Calculated properties

Compound & System & Functional & Remark & Energy of mixing from Hf2Zr2Se3S5 and Hf2Zr2Te5Se3 as such sheets [meV/atom] \\
\hline
Hf2Zr2TeSe3S4 & two-dimensional structure & GGA-PBEsol & doubtful: it includes the strain energy of another functional's geometry & -0.250 \\